Calculated properties

Calculations on AgBP2S6 [C2, #5] with PW91 yield an orientationally averaged effective hole mass (harmonic average) of 0.935 mₑ. With rSCAN, we obtain for a neutral Ti-on-Y antisite (next to 1 Ge, 4 Si and 4 Ti) in Y2Ti2GeSi [P4mm] (24-atom cell) a density of states N(E) averaged over approximately EF ± 0.4 eV of 0.871 states/eV per atom. Calculations on ordered PbS0.5Se0.5 [P4mm, #99] with optB86b-vdW yield a calculated HOMO-LUMO energy gap ΔEHL of 0.164 eV. With WC, we obtain for a zinc-blende boron phosphide(1 1 0) slab [F-43m, #216] (film thickness 11.3 Å) a VBM depth below vacuum of 5.54 eV. Measurements on MoTe2 (P63/mmc) find an optical gap of 1.1 eV (monolayer, direct). With rSCAN, we obtain for a sheet of 2H-MoTe2 [P63/mmc] (3 layers) a calculated E_gap of 0.95 eV. Calculations on the (11-20) surface of AgCrSe2 [R3m] (5.6 Å film) with DFT-PBE yield a surface energy per unit area of 0.47 J m⁻². Calculations on a RuNiGe2(1 0 0) slab [P21, #4] (film thickness 4.7 Å) with DFT-PBEsol yield a ⟨dNN⟩ of 2.403 angstrom, a slab thickness d between the centres of the outermost atoms of 3.184 angstrom and a minimum nearest-neighbour distance of 2.387 angstrom. With DFT-r2SCAN, we obtain for Lu2SO2 [Ima2] (remark: doubtful: the cell and its end members may not have kept one structure) a ΔE_mix vs. R-3c Lu2S3 and R-3c Lu2O3 of 54.05 meV/atom.